First-principles data

Q: What does r2SCAN+rVV10 give for PuLi2I6 (space group P-31m)?
A: The mean Bader charge (Li) is 0.91 e, the mean Bader charge (Pu) is 1.83 e and the mean Bader charge (I) is -0.61 e.